Computed values

[r²SCAN] orthorhombic YWN3 in Pmc21: lattice constant a = 3.575 Å, lattice constant b = 5.961 Å, lattice constant c = 6.075 Å, density = 8.075 g/cm³, mean distance to the nearest neighbour = 1.944 Å